Computed values

* m-ZrO₂, Ga_Zr-La_Zr complex, in the q = -2 charge state: DFT (r2SCAN) (remark: such values missed their lab check) initial-state O 1s binding-energy shift from the perfect crystal (one atom 1.0 Å from the defect's centre) -0.81 eV, initial-state O 1s binding-energy shift from the perfect crystal (one atom 2.1 Å from the defect's centre) -0.37 eV, initial-state O 1s binding-energy shift from the perfect crystal (one atom 2.3 Å from the defect's centre) -0.35 eV, initial-state O 1s binding-energy shift from the perfect crystal (one atom 2.7 Å from the defect's centre) -0.44 eV, initial-state O 1s binding-energy shift from the perfect crystal (one atom 3.1 Å from the defect's centre) -0.54 eV, initial-state O 1s binding-energy shift from the perfect crystal (one atom 3.2 Å from the defect's centre, the lower in value of 2 sorts there) -0.64 eV
* the aqueous conversion of [WO2(C2H2O3)(OH)2]²⁻ (distorted octahedral, singlet, ligand bound by 1 alcohol O and 1 carboxyl O) to [WO3(C2H2O3)]²⁻ (trigonal bipyramidal, singlet, ligand bound by 1 alcohol O and 1 carboxyl O), balanced by liquid water; ligand, in any protonation state: glycolate: PBE0-D3(BJ)/SMD//B3LYP-D4 with no outer waters (remark: not checked against measurements) standard Gibbs energy change at 25 °C -18.1 kJ/mol
* F/Si(100)-(2×1) (1 ML, one F per dimer atom), Al atom (bonded to 3 C, and to F of the surface) of intact adsorbed AlEt3, at a coverage of 0.85/nm²: r2SCAN on r2SCAN+rVV10 geometries (remark: at best metastable, as a reacted form is lower) Bader charge of Al (ground state) 2.28 e, Bader charge of Al (with the core hole, counting its charge) 2.31 e, adsorbate's gain of Bader electrons with the core hole (which overstates the charge transfer) 0.11
* α-quartz GeO2 in P3121, F on O's site next to a vacancy of Ge, charge 0, spin 1/2, about C1 symmetry, nucleus: Ge with 4 O at 1.73 to 1.74 Å, 4.39 Å from the atom with the most spin: hybrid DFT (HSE06) (remark: the isotropic part lacks core polarization) principal ⁷³Ge hyperfine value (smallest in size) 0.82 MHz, principal ⁷³Ge hyperfine value (middle in size) 0.85 MHz, principal ⁷³Ge hyperfine value (largest in size) 0.87 MHz
* TaN in P6̄m2, free-standing 1.3 nm thick (0001) film, 9 atomic planes, Ta termination on each side, ordered F adsorption on the top surface at 6.7 atoms nm⁻², [11̄00] transport at 300 K: RPBE on rescaled r2SCAN geometries (remark: not checked against measurements; a slightly lower magnetic state may exist; for the clean film: functionals differ widely on its moments) ratio to the clean film's ballistic conductance (along the same crystal direction) 0.610
* amorphous In-Zn mixed oxide with a molar In-to-Zn ratio of 1:3, Zn atom (with a share of the trapped electrons; neighbours O at 1.93 and 2.05 Å; nearest metal Zn at 2.37 Å; 1.65 Å from the defect) at an O vacancy with one H 3.2 Å away (charge -1; as H on metal; the missing O was bonded to 4 Zn; the metals nearest to the vacant site are Zn at 1.5 Å, Zn at 1.6 Å, Zn at 2.0 Å, Zn at 2.7 Å and Zn at 3.2 Å): HSE06 on r2SCAN geometries (remark: such values missed their lab check; a learned potential made the glass; it may ionize in a larger cell; metals trap two of the electrons, and in HSE06 such forms are almost never as stable as charge +1; the sign means little, as η is near 1) quadrupole coupling C_Q of ⁶⁷Zn 41.2 MHz, field-gradient asymmetry η 0.98
* gas-phase abstraction Pt(CH3)2(cod) + F → Pt(cyclo[CH2CH2CHCHCH2CHCHCH])(CH3)2 + HF, cod: 1,5-cyclooctadiene: ωB97X-D3(BJ) Hirshfeld charge on the Pt in the first product 0.35 e, F-H distance (new bond in the second product) 0.93 Å, F-H Mayer bond order (new bond in the second product) 0.97, Hirshfeld charge on the F in the second product -0.22 e
* gamma-InSe in R3m, Agᵢ, chemical potentials referenced to the elemental phases: r2SCAN+rVV10 with HSE06 band edges (remark: a lower state may be missing; not checked against measurements) formation energy with Fermi level in mid gap 0.79 eV, most stable charge with Fermi level in mid gap 1 e
* amorphous In-Ga-Zn oxide (In:Ga:Zn = 2:1:2), Ga atom (with a share of the trapped electrons; neighbours O at 1.86, 1.95 and 1.98 Å; nearest metal In at 2.62 Å; 1.84 Å from the defect) at an O vacancy holding one H (charge -1; as H on metal; the missing O was bonded to 3 In and 1 Ga; nearest metals Ga at 1.8 Å, In at 2.2 Å, In at 2.4 Å, In at 2.5 Å and Ga at 3.4 Å): DFT (r2SCAN) (remark: a learned potential made the glass; it may ionize in a larger cell; metals trap two of the electrons, and in HSE06 such forms are almost never as stable as charge +1) gain of s electrons in the atom's sphere (relative to the same atom without the defect) 0.15
* InGaZnO4, recoiling O atom, layered, Ga/Zn-ordered structure, axes b < a < c, bonded to 2 Ga and 2 Zn, 182-atom cell at 0 K, kicked along [0.73 1 0.09], 38° from pointing at a bonded neighbour, on a line that passes 0.5 Å from the O atom 3.2 Å ahead, one trajectory after a recoil of 15.7 eV: r2SCAN molecular dynamics number of vacant Ga sites left 0.00, number of vacant In sites left 0.00, number of vacant O sites left 1, number of vacant Zn sites left 0.00, number of atoms left out of place (interstitial, shifted or on another element's site) 2, number of atoms that took a like atom's site 0.00
* amorphous Ga-Zn mixed oxide with a molar Ga-to-Zn ratio of 2:1, O atom (bonded to 2 Ga and 2 Zn; 3.15 Å from the defect) at interstitial H (charge +1; as a hydroxyl; nearest metals Zn at 2.4 Å, Ga at 2.5 Å, Ga at 2.8 Å, Ga at 2.8 Å and Ga at 2.9 Å): HSE06 on r2SCAN geometries (remark: such values missed their lab check; a learned potential made the glass; includes a lasting rearrangement of the glass; the sign means little, as η is near 1) quadrupole coupling C_Q of ¹⁷O 4.16 MHz
* the aqueous equilibrium [Zn(C3H4N2)2(H2O)4]²⁺ + C3H4N2 ⇌ [Zn(C3H4N2)3(H2O)3]²⁺ + H2O, ligand, in any protonation state: imidazole: r2SCAN-D4/SMD//B3LYP-D4 with no outer waters (remark: the same calculation in ωB97M-V/SMD missed its lab check; the method's mean absolute error on like measurements is 10.1 log units) log10 of the binding constant at 25 °C 2.5
* V-substituted SiGe (F-43m, Ge-site dopant fraction 6.25%, dopant concentration 1.5×10²¹ cm⁻³), ordered alloy, neutral dopants in a periodic supercell, undoped r2SCAN lattice parameters, without SOC: DFT (r2SCAN) (remark: not checked against measurements) mean energy of the majority-spin V d level in the valence band (above the valence band edge) -0.57 eV, bottom of the majority-spin V d level in the valence band (above the valence band edge) -1.66 eV, top of the majority-spin V d level in the valence band (above the valence band edge) -0.12 eV, filling of the majority-spin V d level in the valence band 97 %, share on V of the majority-spin V d level in the valence band 55 %
* Cl transfer from adsorbed Al(N(CH₃)₂)3Cl to the Al-terminated Ni₂Al₃(101̄1) surface to leave adsorbed Al(N(CH₃)₂)3: harmonic transition-state theory on r2SCAN+rVV10//rev-vdW-DF2 (remark: the same calculation in rev-vdW-DF2 missed its lab check on barriers) log10 of the forward rate constant in s⁻¹ (200 °C) 4.9, log10 of the forward rate constant in s⁻¹ (300 °C) 6.5, log10 of the forward rate constant in s⁻¹ (400 °C) 7.6, log10 of the backward rate constant in s⁻¹ (300 °C, per site at unit coverages) 1.2
* hydroxylated monoclinic HfO2(001), with 7.6 bridging OH per nm², N atom (in C11H24N3Zr; bonded to 2 C and Zr) of reacted ZrCp(NMe2)3 (turned into C11H24N3Zr (with H from the slab, on Hf and O)), coverage 0.95 per nm²: r2SCAN+rVV10 (remark: other products may be lower) shortest bond length N-C 1.44 Å, longest bond length N-C 1.45 Å, bond length N-Zr 2.07 Å, height above the adsorbate-free surface's top heavy atom 3.6 Å
* amorphous hydrogenated silicon carbide (a-SiC:H) containing 42 at.% hydrogen (Si₄₀C₄₄H₆₀ model), reaction Si-CH3 + CH3OH → Si-OCH3 + CH4 of one molecule with one Si-CH3 bond, reaction at the bond whose TS lies lowest of those examined: r2SCAN on r2SCAN+rVV10 geometries (remark: barely checked against measurements; the glass is a bond-switching model; probably about 0.2 eV too low, to judge by coupled cluster on molecules) activation barrier (from the molecule's lowest state beside the bond) 1.51 eV
* gas-phase oxidative addition RhCp + HBr → RhHCpBr: collision theory for hard spheres 5 Å across (remark: not checked against measurements; no saddle was found, and the real rate may be far lower; needs a change of spin, so may be far slower; may be far slower at low pressure) log10 of an upper bound on the rate constant in cm³ molecule⁻¹ s⁻¹ (100 °C, singlet path, high-pressure limit) -9.5, log10 of an upper bound on the rate constant in cm³ molecule⁻¹ s⁻¹ (200 °C, singlet path, high-pressure limit) -9.5, log10 of an upper bound on the rate constant in cm³ molecule⁻¹ s⁻¹ (300 °C, singlet path, high-pressure limit) -9.4, log10 of an upper bound on the rate constant in cm³ molecule⁻¹ s⁻¹ (400 °C, singlet path, high-pressure limit) -9.4
* Σ3 (111) symmetric tilt grain boundary about the [11̄0] axis in CsCl-type RuAl, with Zn substituting for Al, solute concentration per unit boundary area: 1.62 nm⁻²: DFT (r2SCAN) shortest Zn-Ru distance 2.63 Å, shortest Zn-Al distance 3.12 Å, Bader charge of the Zn solute 0.35 e, expansion normal to the boundary, relative to the clean one 0.00 Å
* amorphous In-Ga-Zn oxide (In:Ga:Zn = 2:1:3), O atom (bonded to 3 In and 1 Zn; 2.78 Å from the defect) at an O vacancy (charge 0; the missing O was bonded to 2 In and 2 Zn; nearest metals In at 1.3 Å, Zn at 2.1 Å, In at 2.4 Å, Zn at 3.1 Å and Zn at 3.1 Å): DFT (r2SCAN) (remark: such values missed their lab check; a learned potential made the glass) quadrupole coupling C_Q of ¹⁷O 2.64 MHz, field-gradient asymmetry η 0.87
* rutile SnO2 in P42/mnm, Ga on Sn's site next to In on Sn's site, charge -1, spin 1/2, about Cs symmetry: DD-PBE0 on HSE06 geometries net spin on all the Ga atoms -0.01 electrons, net spin on all the In atoms 0.00 electrons, net spin on all the O atoms 1.02 electrons, net spin on all the Sn atoms -0.01 electrons
* wurtzite AlN, Hf_Al-Si_Al complex, charge -1, spin 1/2, about Cs symmetry, nucleus: Al with 4 N at 1.86 to 1.89 Å, 3.36 Å from the atom with the most spin, mean of 2 alike: PBEsol on HSE06 geometries (remark: the isotropic part lacks core polarization) isotropic ²⁷Al hyperfine coupling a 26.8 MHz, axial ²⁷Al hyperfine coupling b (A∥ = a + 2b) 1.36 MHz
* the reaction Rh(hfac)(CO)2* → Rh(CO)2* + hfac* on Rh(211) precovered with 5.6 CO per nm², 1.78 nm² cell, hfac: hexafluoroacetylacetonate: harmonic transition-state theory on optB88-vdW//rev-vdW-DF2 (remark: the same calculation in rev-vdW-DF2 missed its lab check on clean surfaces' barriers; the barrier may be too high, as the path starts above the reactants' lowest state; DFT didn't follow the whole path; may be too fast, as any rise to the separated fragments isn't counted) log10 of the forward rate constant in s⁻¹ (200 °C) -0.8, log10 of the forward rate constant in s⁻¹ (300 °C) 1.7, log10 of the forward rate constant in s⁻¹ (400 °C) 3.4, log10 of the reaction probability per collision from the gas (300 °C, if the layer doesn't block it) 0.0
* surface reaction Al(C₂H₅)₃(ad) → Al(C₂H₅)₂(ad) + C₂H₅(ad) on Al-terminated Al₃Ta(110) after deposition of 17.2 Al atoms/nm², A = 1.4 nm²: harmonic transition-state theory on r2SCAN+rVV10//rev-vdW-DF2 (remark: the same calculation in rev-vdW-DF2 missed its lab check on clean surfaces' barriers; the surface itself rearranges; may be too fast, as any rise to the separated fragments isn't counted) log10 of the forward rate constant in s⁻¹ (200 °C) 8.8, log10 of the forward rate constant in s⁻¹ (300 °C) 9.4, log10 of the forward rate constant in s⁻¹ (400 °C) 9.8, log10 of the reaction probability per collision from the gas (300 °C) -0.6
* OH/α-cristobalite SiO₂(101) with 4.9 Si–H nm⁻², coverage 0.61 per nm², reacted: its O on 1 Si, H came loose from the slab, and in the surface 1 Si-H bond opened: ωB97M-V//r2SCAN+rVV10 (remark: not checked against measurements; other products may be lower) reactive adsorption energy from the gas (negative if exothermic) -1.68 eV